Calculated properties

diamond NV⁻ colour centre with germanium in the cap position and strain components of −1.75%, +0.35% and 0%
functional: PBE (216 sites)
spin-Hamiltonian parameter D: 2243 MHz
¹³C Fermi contact term at C1: 133 MHz

ClV⁺ in strained 3C-SiC (3 back Sn atoms, ε = (+0.4, −2, −2)%)
functional: PBE spin-spin tensor
spin-Hamiltonian parameter D: 1406 MHz
transverse zero-field splitting E: 106 MHz